Calculated properties

Zr(NEtMe)4 adsorbed on α-quartz SiO2(0001) with 9.7 geminal silanols per nm² (coverage 0.70 per nm², intact) was studied in HSE06-D3//r2SCAN+rVV10 (remark: the same calculation in r2SCAN+rVV10 missed its lab check; at best metastable, as a reacted form is lower in r2SCAN+rVV10), where its adsorption energy (negative if bound) equals -0.84 eV.